Compound; System; Theory; Remark; d(Ga-O) of the new bond, product [Å]
wurtzite-phase ZnO(0001) ALD starting surface with 5.6 bridging hydroxyls (OH) per nm²; reaction O-H* + GaMe3 → O-GaMe2* + CH4 (first ligand exchange), periodic surface cell, 1.08 nm²; r2SCAN+rVV10; the polar slab has an unscreened field; 1.98
amorphous SiO2 with 4.1 OH/nm²; "reaction O-H* + (O)2GaEt* → (O)3Ga* + C2H6 (later ligand exchange; following O-H* + GaEt3 → O-GaEt2* + C2H6 and then O-H* + O-GaEt2* → (O)2GaEt* + C2H6; the grafted Ga is bonded to two O of the surface), periodic surface cell, 1.45 nm²"; r2SCAN+rVV10; "may be largely strain; one patch of a glass that a learned potential made"; 1.79
mixed OH- and H-terminated Ge(100)-(2×1), one of each on every dimer, OH all on one side of the dimer row; reaction O-H* + GaMe3 → O-GaMe2* + CH4 (first ligand exchange), periodic surface cell, 1.28 nm²; r2SCAN+rVV10; -; 1.82